complex of Br with a Si dangling bond (back-bond atoms: Ge, O, Si) near the interface of HfO2/SiO2 on Si0.75Ge0.25(001) held at the in-plane lattice constant of Si, 0.6 Å deep in Si0.75Ge0.25, from interface 1 at its top (001) face bordering SiO2 | HISS (remark: one site in one model; the site was built around H, so may be tight; a lower structure may be missing; not checked against measurements) | passivation reaction energy (negative if exothermic) exchanging atoms with Br2 molecules (Fermi level at mid-gap of Si0.75Ge0.25) -1.95 eV | passivation reaction energy (negative if exothermic) from HBr, releasing 1/2 H2 (Fermi level at mid-gap of Si0.75Ge0.25) -1.39 eV